At the r²SCAN+rVV10 level, Co2CuSnGe [Pmma] shows a shear modulus of 80 GPa and a Young's modulus of elasticity of 206 GPa.
According to r2SCAN, Cu10 Mg1 Y1 [No. 47] has a shear modulus of 50 GPa and a Young's modulus of elasticity of 131 GPa.
At the r2SCAN level, La8Hf15Ir16Au [P-4m2] shows a shear modulus of 26 GPa and a Young's modulus of elasticity of 73 GPa.
According to r²SCAN+U, Al1 Co8 F4 O16 P3 [No. 1] has a shear modulus of 51 GPa and a Young's modulus of elasticity of 136 GPa.